abstraction reaction RhCl3 + SiH3 → RhCl2 + SiH3Cl in the gas phase by ωB97X-D3(BJ) => Hirshfeld charge of Rh in the first product 0.49 e, r_Si–Cl (new bond in product 2) 2.05 Å, Mayer bond order between the newly bonded Si and Cl atoms in the second product 1.13, Hirshfeld charge on Si in the second product 0.34 e
the gas-phase abstraction Rh(Me-amd)(CO)2 + OH → Rh(CH3NC(CH2)NCH3)(CO)2 + H2O, Me-amd: N,N'-dimethylacetamidinate by ωB97X-D3(BJ) => Hirshfeld charge of Rh in the first product 0.22 e, r_O–H (new bond in product 2) 0.96 Å, Mayer bond order between the newly bonded O and H atoms in the second product 1.00, Hirshfeld charge on O in the second product -0.33 e
abstraction reaction RhH(CO)4 + CH3 → Rh(CO)4 + CH4 in the gas phase by ωB97X-D3(BJ) => Hirshfeld charge of Rh in the first product 0.12 e, r_C–H (new bond in product 2) 1.10 Å, Mayer bond order between the newly bonded C and H atoms in the second product 1.00, Hirshfeld charge on C in the second product -0.17 e
abstraction reaction RhCl(PF3)2 + SiH3 → Rh(PF3)2 + SiH3Cl in the gas phase by ωB97X-D3(BJ) => Hirshfeld charge of Rh in the first product 0.07 e, r_Si–Cl (new bond in product 2) 2.05 Å, Mayer bond order between the newly bonded Si and Cl atoms in the second product 1.13, Hirshfeld charge on Si in the second product 0.34 e
gas-phase abstraction Rh(EtCp)(chd) + H → Rh(cyclo[C(CHCH3)CHCHCHCH])(chd) + H2, chd: 1,3-cyclohexadiene by ωB97X-D3(BJ) => Hirshfeld charge of Rh in the first product 0.33 e, d(H–H) of the new bond in the second product 0.76 Å, bond order (Mayer) of the H-H bond created in the second product 1.00